First-principles data

AuF6Fe in No. 148, -0.8% biaxial strain parallel to (10-10)
functional: DFT-r2SCAN
atomic volume: 13.5 A^3/atom

GaInPt2 in No. 123
functional: DFT-HSE06
computed energy gap: 0.00 eV

CoCrNi2 in No. 123
functional: DFT-PBEsol
remark: doubtful
lowest zone-center optical phonon frequency (negative if imaginary): 196.6 1/cm

Pt2S2Se4Zr in No. 12
functional: HSE06+D3(BJ)
computed energy gap: 0.85 eV

Cd2SeTe3Zn2 in No. 156
functional: DFT-r2SCAN
atomic volume: 30.3 A^3/atom

Ir3V in No. 221
functional: DFT-r2SCAN
D(E) averaged from about 0.2 eV below to about 0.2 eV above EF: 0.482 states/eV per atom
Fermi velocity averaged over the Fermi surface: 5.188 10⁵ m/s
G_VRH: 230.5 GPa
polycrystalline Young's modulus (Hill): 567.1 GPa
elastic stiffness constant C11: 577.5 GPa
elastic stiffness constant C12: 236.5 GPa

NS2 in Im-3
functional: PET-OMat-S+D3(BJ) (machine-learned potential)
atomic volume: 20.1 A^3/atom

Br2Ti in No. 160, in the TiCl2 lattice
functional: optB88-vdW
remark: without LO-TO splitting
maximum zone-center phonon frequency (no LO-TO splitting): 355 1/cm

CoIn2Cu in P4/mmm
functional: DFT-r2SCAN
remark: not the ground state; without LO-TO splitting
maximum zone-center phonon frequency (no LO-TO splitting): 182 1/cm

MgTe3Zn2 in No. 164
functional: DFT-HSE06
computed energy gap: 0.00 eV

Br4InK3 in No. 139, +1.2% biaxial strain parallel to (001)
functional: DFT-r2SCAN
remark: without LO-TO splitting
maximum zone-center phonon frequency (no LO-TO splitting): 125 1/cm

Ag2RuSc3 in No. 123
functional: optB88-vdW
computed energy gap: 0.00 eV

Cd2GeS4 in I-42m, on the lattice of Co2GeS4
functional: DFT-HSE06
computed energy gap: 2.83 eV

Al2TaTi in No. 65
functional: r²SCAN+rVV10
D(E) averaged from about 0.2 eV below to about 0.2 eV above EF: 0.572 states/eV per atom
Fermi velocity averaged over the Fermi surface: 4.665 10⁵ m/s

BaMg2Ag4 in I4/mmm
functional: DFT-PBEsol
remark: without LO-TO splitting
maximum zone-center phonon frequency (no LO-TO splitting): 331 1/cm

CuHfTi in No. 123
functional: DFT-r2SCAN
phonon contribution to the basal-plane electrical resistivity at 300 K: 38.52 uOhm cm
phonon-limited resistivity along the c axis at 300 K: 64.45 uOhm cm
λep: 0.367
mean free path of electrons at 300 K: 5.076 nm